DFT results

CaLaMn<sub>4</sub>As<sub>4</sub> (calcium lanthanum manganese arsenide) (#123) by SevenNet-0 (machine-learned potential) → atomic volume 18.3 Å³/atom